Calculated properties

- monoclinic BrOSb [P2$_{1}$, monoclinic]: r2SCAN+D4 density ρ 5.39 g/cm3, energy above the convex hull of competing phases 20 meV/atom